Simulation summary

Q: What does r²SCAN give for orthorhombic Pb5Se3Te2 (space group No. 71) (under 1 GPa)?
A: The largest Se–ligand distance in the first coordination shell is 3.161 angstrom and the relative change in volume ΔV/V0 is -2.030 %.

Q: What does HSE give for YHOSe (space group P21/m) (-4.5% biaxial strain in the (001) plane)?
A: The largest Se–ligand distance in the first coordination shell is 3.049 angstrom and the strain component in the direction normal to (001) is 4.169 %.

Q: What does r²SCAN give for monoclinic Ca4Si2Se7S (space group No. 6) ((100) biaxial strain, ε = +0.8%)?
A: The largest Se–ligand distance in the first coordination shell is 2.287 angstrom and the strain component in the direction normal to (100) is -0.542 %.

Task: estimate the r²SCAN result for monoclinic Na2Ga2OSe3 (space group No. 5) (uniaxial strain ε = +0.5% along [010]).
Answer: largest Se–ligand distance in the first coordination shell 2.427 angstrom and strain averaged over the two transverse directions -0.202 %

Q: What does r²SCAN give for orthorhombic PdSe2F (space group No. 20)?
A: The largest Se–ligand distance in the first coordination shell is 2.829 angstrom.

Task: estimate the r²SCAN+D3(BJ) result for monoclinic InGa5Se5S (space group No. 8) (under 1 GPa).
Answer: largest Se–ligand distance in the first coordination shell 2.626 angstrom and relative change in volume ΔV/V0 -3.194 %

Task: estimate the r²SCAN result for monoclinic RuPSe (space group No. 14) (under 12 GPa).
Answer: largest Se–ligand distance in the first coordination shell 2.398 angstrom and relative change in volume ΔV/V0 -6.134 %

Q: What does r²SCAN give for orthorhombic LiInSSe (space group No. 24) (uniaxial strain ε = +1.5% along [100])?
A: The largest Se–ligand distance in the first coordination shell is 2.584 angstrom and the strain averaged over the two transverse directions is -0.525 %.

Q: What does HSE06+D3 give for Mo2WSe6 (space group Cm) (at 1.5 GPa)?
A: The largest Se–ligand distance in the first coordination shell is 2.505 angstrom and the relative change in volume ΔV/V0 is -3.863 %.

Task: estimate the r²SCAN result for monoclinic Na2LaScSeS3 (space group No. 6) ((010) biaxial strain, ε = +2%).
Answer: largest Se–ligand distance in the first coordination shell 3.052 angstrom and strain component in the direction normal to (010) -1.003 %

Task: estimate the r²SCAN+D3(BJ) result for Hf2Se3Te (space group Cm) (at 4 GPa).
Answer: largest Se–ligand distance in the first coordination shell 2.657 angstrom and relative change in volume ΔV/V0 -9.592 %

Task: estimate the HSE result for MgCdZn2Se2S2 (space group C2) (-2.25% biaxial strain in the (001) plane).
Answer: largest Se–ligand distance in the first coordination shell 2.609 angstrom and strain component in the direction normal to (001) 2.462 %